First-principles data

RPBE on rescaled r2SCAN geometries run on Ru2Al3 [I4/mmm], B trapped at a vacancy of Ru (remark: not checked against measurements) finished: base-10 logarithm of the number of vacancies per host atom needed to bind half of the boron atoms at 100 °C = -15.5, base-10 logarithm of the number of vacancies per host atom needed to bind half of the boron atoms at 400 °C = -8.9, base-10 logarithm of the number of vacancies per host atom needed to bind half of the boron atoms at 800 °C = -5.8
r2SCAN run on TiAlN2 [I41/amd], B trapped at a vacancy of Al (remark: not checked against measurements; the lone vacancy reconstructs, with one Ti atom moved from its own site to a site of Al) finished: base-10 logarithm of the number of vacancies per host atom needed to bind half of the boron atoms at 100 °C = -55.6, base-10 logarithm of the number of vacancies per host atom needed to bind half of the boron atoms at 400 °C = -30.8, base-10 logarithm of the number of vacancies per host atom needed to bind half of the boron atoms at 800 °C = -19.4